- fluorite-type nickel disilicide (110)/orthorhombic Pd₃S(001) junction: r2SCAN+rVV10 work of separation 3.00 J/m², shortest distance across 2.38 Å
- cubic ScPt(110)/hexagonal molybdenum diselenide (0001) junction: r2SCAN+rVV10 (remark: this method failed a lab check: work of separation) work of separation 0.947 J/m²
- orthorhombic ScAlN₂(010) [wurtzite (10-10)]/monoclinic tantalum oxynitride (100) junction, lattice match 2: r2SCAN+rVV10 work of separation 1.49 J/m², shortest distance across 1.88 Å, interface dipole -2.29 eV
- rhombohedral antimony telluride (0001)/orthorhombic silver thiophosphate (010) junction: r2SCAN+rVV10 work of separation 0.292 J/m², shortest distance across 2.94 Å, interface dipole -0.458 eV
- gallium selenide/phosphorene vdW heterojunction: r2SCAN+rVV10 binding energy 15.8 meV/Å², spacing 3.50 Å, interface dipole -0.0962 eV
- tetragonal Ta₃B₂(100)/fcc copper(111) junction: r2SCAN+rVV10 work of separation 3.60 J/m², shortest distance across 2.13 Å, contact potential -0.643 eV
- orthorhombic ditungsten carbide (010) contact on rhombohedral aluminum fluoride (01-12): r2SCAN+rVV10 with HSE06 band edges (remark: this method failed a lab check: a barrier's change between two metals on one substrate) electron barrier 3.37 eV, hole barrier 7.37 eV
- fcc cobalt(111)/rhombohedral barium hexafluorotitanate (11-20) junction: r2SCAN+rVV10 shortest distance across 2.26 Å, interface dipole 0.626 eV
- α-Ti₃AlC₂(0001) contact on tetragonal InGaP₂(100) [zincblende (110)], lattice match 2: r2SCAN+rVV10 with HSE06 band edges (remark: this method failed a lab check: a barrier's change between two metals on one substrate) electron barrier 0.721 eV, hole barrier 1.06 eV
- cubic LaNi₂(110)/rhombohedral Ga₇Te₁₀(01-12) junction: r2SCAN+rVV10 (remark: this method failed a lab check: work of separation) work of separation 2.04 J/m²
- P-3m1 BaMg2Bi2(0001) on P63mc CdSe(10-10): r2SCAN+rVV10 work of separation 0.685 J/m², shortest distance across 2.58 Å, interface dipole -1.25 eV
- 1T-PdTe₂(0001)/trigonal lanthanum oxide (0001) junction: r2SCAN+rVV10 (remark: this method failed a lab check: work of separation) work of separation 0.422 J/m²
- cubic tantalum carbide (100)/β-Mo₂N(001) junction, lattice match 2: r2SCAN+rVV10 work of separation 2.62 J/m², shortest distance across 2.16 Å, contact potential -0.0343 eV
- bcc tantalum(110)/monoclinic zinc diarsenide (100) junction: r2SCAN+rVV10 (remark: this method failed a lab check: work of separation) work of separation 2.17 J/m²
- orthorhombic barium disilicate (100)/hexagonal sodium antimonide (0001) heterointerface: r2SCAN+rVV10 with HSE06 band edges valence offset (film less substrate) -4.44 eV, conduction offset (film less substrate) 1.36 eV
- cubic strontium sulfide (100)/tetragonal barium orthostannate (001) heterointerface: r2SCAN+rVV10 with HSE06 band edges valence offset (film less substrate) 1.57 eV, conduction offset (film less substrate) 0.567 eV
- cubic sodium bromide (100)/zinc-blende aluminum antimonide (100) heterointerface, lattice match 2: r2SCAN+rVV10 with HSE06 band edges valence offset (film less substrate) -2.63 eV, conduction offset (film less substrate) 1.15 eV
- germanium/In₀.₇₅Al₀.₂₅As₀.₀₆₂₅P₀.₉₃₇₅ heterojunction on a (110) Ge substrate: HSE06+SOC (remark: this method failed a lab check: barrier for electrons) electron barrier from the first layer into the second 0.138 eV
- CaGe on SiGe(110): r2SCAN with HSE06 band edges electron barrier 0.680 eV, hole barrier 0.354 eV
- Pm-3m LiTl(110) on R-3c Ga2O3(0001), fit 3: r2SCAN+rVV10 shortest distance across 1.91 Å, interface dipole -0.569 eV
- In0.875Ga0.125As/GaSb on GaSb(001): HSE06+SOC electron barrier from the first layer into the second 0.879 eV, hole barrier from the first layer into the second -0.508 eV, calculated first layer's gap 0.218 eV, calculated second layer's gap 0.589 eV
- lithium/cadmium selenide (0001) Schottky junction: r2SCAN with HSE06 band edges (remark: this method failed a lab check: a barrier's change between two contacts on one III–V crystal; this method failed a lab check: a barrier's change between two nitrides or other such compounds on Si or Ge) electron barrier -1.22 eV, hole barrier 2.64 eV
- R-3m Bi2GeTe4(0001) on R3m MoS2(0001): r2SCAN+rVV10 work of separation 0.280 J/m², shortest distance across 3.48 Å, interface dipole -0.125 eV
- β′-NbRu(110)/hexagonal tungsten diselenide (0001) junction: r2SCAN+rVV10 shortest distance across 2.60 Å, interface dipole 0.0778 eV